Calculations on Se<sub>S</sub> in Zr<sub>2</sub>PS<sub>2</sub> [R-3m] (site fraction 1/14) with r²SCAN+D3(BJ) yield a density of states within about 0.4 eV of the Fermi energy of 0.331 states/eV per atom.

Calculations on Ba<sub>2</sub>CaAu [R3m] with vdW-DF-C09 yield a density of states within about 0.4 eV of the Fermi energy of 0.885 states/eV per atom.

With GGA-PBEsol, we obtain for Pd<sub>i</sub><sup>0</sup> in Pd<sub>3</sub>S<sub>8</sub> [R-3] (33 atoms/cell) a density of states within about 0.4 eV of the Fermi energy of 0.530 states/eV per atom.

With GGA-PBEsol, we obtain for WPd<sub>9</sub>Zn<sub>2</sub> [P4/mmm] a density of states within about 0.4 eV of the Fermi energy of 0.696 states/eV per atom, a G<sub>VRH</sub> of 74.16 GPa, an E<sub>Hill</sub> of 197.8 GPa, an elastic constant C<sub>11</sub> of 264.4 GPa, an elastic constant C<sub>12</sub> of 174.3 GPa and an elastic constant C<sub>13</sub> of 164.8 GPa.